Computed values

Formula; Symmetry; System; Method; Remark; Result; expt.
BiSbS3; -; isolated sheet; HSEsol; -; calculated minimum direct energy gap 1.417 eV; -
G-phase Ti6Ni16Ge7; -; -; PBEsol; -; density of states within about 0.4 eV of the Fermi energy 0.706 states/eV per atom; -
SnSi4C5; P3m1; +4.5% [11-20] uniaxial strain; rSCAN; -; me* 0.44 m_e; -
In6AlAs7; Cm; -; MACE-MPA-0 (machine-learned potential); -; mean atomic volume 28.7 Å3/atom; -
NbRh; Pmma; -; PBEsol; -; "density of states within about 0.2 eV of the Fermi energy 1.011 states/eV per atom; mean Fermi speed 4.035 10⁵ m/s"; -
Ag3Au3Sn2; Pm; -; LDA+SOC; -; density of states within about 0.2 eV of the Fermi energy 0.303 states/eV per atom; -
rock-salt lead telluride; -; -; LDA; -; "GH 29.89 GPa; Young's modulus (Voigt–Reuss–Hill average) 74.55 GPa; VRH Poisson's ratio 0.247; polycrystalline longitudinal sound velocity 3.212 km s⁻¹; isotropic aggregate VS 1.861 km s⁻¹; Debye temperature derived from elastic moduli 193.3 K"; shear modulus 22 GPa (cubic, polycrystal, 293 K, isotropic average from single-crystal data), Young's modulus 56 GPa (cubic, 293 K, polycrystal average from single-crystal data), Poisson's ratio 0.26, longitudinal speed of sound 2900 m/s, or 2.9 km/s (NaCl type), transverse speed of sound 1600 m/s (NaCl type), Debye temperature 130 K (calorimetric)
Cs2Sr2Cl3Br3; P-4m2; -; PBE+D3; doubtful: it includes the strain energy of another functional's geometry; ΔHf -2.46 eV atom⁻¹; -
niobium disulfide; -; isolated sheet, in-plane strain: +3%, biaxial; r²SCAN; -; density of states within about 0.2 eV of the Fermi energy 0.648 states/eV per atom; -
NaLaHf2O6; Amm2; -; SevenNet-0 (machine-learned potential); -; ΔHf -3.29 eV atom⁻¹; -
wurtzite indium nitride; -; -1.5% [0001] uniaxial strain; PET-OMat-S (machine-learned potential); -; "strain energy per atom 1.905 meV atom⁻¹; uniaxial stress (tension positive) -2.472 GPa"; -
Cd2SeSO8; Amm2; -; PBEsol; -; mh* (harmonic average over directions) 1.536 m_e; -
Mg3O2S; P-3m1; -; WC; -; Debye temperature derived from elastic moduli 719.2 K; -
Ge2S3Se; P3m1; -; r2SCAN+D3(BJ); doubtful: the gap is so narrow that the bands may be inverted; mh* (harmonic average over directions) 1.128 m_e; -
zirconium silicate; Cmmm; -; PBEsol; -; B0 248 GPa; ZrSiO4 (zircon, I41/amd): bulk modulus 227 GPa
W3GeSi5; Imm2; (001) plane strained biaxially by +1.6%; PBE; -; "unit cell dimension a 3.301 Å; b 9.914 Å; c lattice constant 7.889 Å; crystal density 9.835 g/cc; average distance from each atom to its closest neighbor 2.598 Å; shortest Ge–neighbor distance in the first coordination shell 2.629 Å"; -
In4Te2SeS; P3m1; +1.5% biaxial strain in the (0001) plane, other dimensions held; r²SCAN; -; mh* (harmonic average over directions) 0.148 m_e; -
HfTiN2; P4/mmm; (001) plane strained biaxially by +3%; PET-OMat-S (machine-learned potential); without LO-TO splitting; highest-frequency Γ mode without LO–TO splitting 555 cm^-1; -
Ca3Ga; Fm-3m; at 4 GPa; r2SCAN+D4; -; "density of states within about 0.2 eV of the Fermi energy 0.703 states/eV per atom; mean Fermi speed 3.554 10⁵ m/s"; -
GeSb2Se2Te2; -; isolated sheet, +2.25% uniaxial strain along the shortest lattice vector; LAK; doubtful: the k-points may have missed a band edge, or a crossing of bands; EA 5.01 eV; -
Ba2Sr2Co3F14; P-62m; -; PBE+U; -; ΔHf -3.40 eV atom⁻¹; -
GaAl3B2N6; P3m1; at 12 GPa; PBEsol; -; volume strain εV -4.765 %; -
moissanite-6H (silicon carbide); -; initially P63mc, polymorph 2; PBE0@PBE; -; calculated minimum direct energy gap 4.830 eV; SiC (3C, F-43m): smallest direct gap 5.8 eV (X5v-X1c critical point transition, assigned with band calculation, reflectivity)
NbTi3Si3Ge; Pm; -; PBEsol; -; "shortest Nb–neighbor distance in the first coordination shell 2.582 Å; largest Nb–ligand distance in the first coordination shell 2.968 Å"; -
LiMg2Zn; Fm-3m; at the lattice parameters of LiMg2Hg; MACE-MPA-0 (machine-learned potential); -; "GH 15.36 GPa; Young's modulus (Voigt–Reuss–Hill average) 37.77 GPa; elastic constant C11 30.14 GPa; elastic constant C12 19.86 GPa; elastic constant C44 30.65 GPa; VRH Poisson's ratio 0.230"; -
GeSc2Se4; -; isolated sheet; PBEsol; -; "average distance from each atom to its closest neighbor 2.614 Å; height difference Δz between the highest and lowest atoms 10.12 Å; unit cell dimension a 3.770 Å; average distance from the Sc site to its 6 nearest neighbors 2.691 Å"; -
Pb2HgS3; P-3m1; -; rSCAN; -; mh* (harmonic average over directions) 0.336 m_e; -
Na4FeO3; Cc; -; PBE+U; -; net magnetization 0.00 μB/atom; -
PbSiC2; P3m1; (0001) plane strained biaxially by -3%; PBEsol; -; mean atomic volume 13.2 Å3/atom; -
Mg5ZnO6; C2/m; +1.5% equibiaxial strain in (010), other strain components zero; rigid-ion Morse (force field); -; "strain energy per atom 5.265 meV atom⁻¹; half-trace of the in-plane stress tensor (compression negative) 5.719 GPa"; -
Cs2HgS2; Pbam; -; PBEsol; -; calculated minimum direct energy gap 2.276 eV; -
Li2TaNbO6; R-3; -; SevenNet-l3i5 (machine-learned potential); -; mean atomic volume 11.0 Å3/atom; -